CuAl2O4 spinel by PBEsol+D3 → magnetization M 0.14 μB/atom
HfNi5 (F-43m, no. 216) by r2SCAN+rVV10 (remark: doubtful: the cells may be in different spin or electronic states, so their differences needn't come from the stated change) → electronic density of states near the Fermi level (within about 0.2 eV) 0.775 states/eV per atom
CsGeP (P3m1) by PET-OMat-S+D3(BJ) (machine-learned potential) → polycrystalline shear modulus in the Voigt-Reuss-Hill approximation 20.33 GPa, isotropic Young's modulus in the Voigt–Reuss–Hill (VRH) scheme 50.43 GPa, stiffness matrix element C11 62.09 GPa, stiffness matrix element C12 15.40 GPa, stiffness matrix element C13 18.62 GPa, stiffness matrix element C33 62.01 GPa
SiGe4C (P3m1, no. 156), +0.75% uniaxial strain along [1-100] by GGA-PBEsol → lowest q = 0 optical phonon frequency ν_opt (minus sign if imaginary) 62.29 cm-1
In7P6Sb (R3m, no. 160), +3% shear strain between [1-100] and [11-20] by PET-OMAD-S (machine-learned potential) (remark: without LO-TO splitting) → highest Γ-point phonon frequency 325 cm-1
Cu5Si (P-62m, no. 189) by PET-OMat-S (machine-learned potential) (remark: without LO-TO splitting) → highest Γ-point phonon frequency 280 cm-1
Zn2InGa3O8 (R-3m) by r²SCAN → lowest q = 0 optical phonon frequency ν_opt (minus sign if imaginary) 105.7 cm-1, orientation-averaged phonon thermal conductivity at 300 K 16.40 W/m-K, κ_lat ⊥ c at 300 K 15.31 W/m-K, c-axis κ_lat at 300 K 18.58 W/m-K, average lattice thermal conductivity of the isotopically pure crystal at 300 K 16.59 W/m-K
NbSi4GeC4 (Cm, no. 8) by PET-OMat-S (machine-learned potential) → bulk elastic modulus 159 GPa